Calculated properties

DFT-LDA predicts that La2SSe2 in P-6m2 has a formation energy of -1.75 eV per atom.

DFT (PBE) gives WSe<sub>3</sub> in P4/mbm (remark: doubtful: it includes the strain energy of another functional's geometry) a formation energy of 0.03 eV per atom.